{"formula": "La3RhAu2", "sg": "C2/m", "xc": "r²SCAN", "states at the Fermi level [per eV per atom]": 0.54}
{"formula": "La8As3Te4Se", "sg": "R-3m", "xc": "r2SCAN+rVV10", "states at the Fermi level [per eV per atom]": 0.41}
{"formula": "Ag4Mg7Ca3", "sg": "C2/m", "xc": "r²SCAN", "states at the Fermi level [per eV per atom]": 0.47}
{"formula": "CoCrGe", "sg": "P63/mmc", "xc": "r²SCAN", "states at the Fermi level [per eV per atom]": 0.73}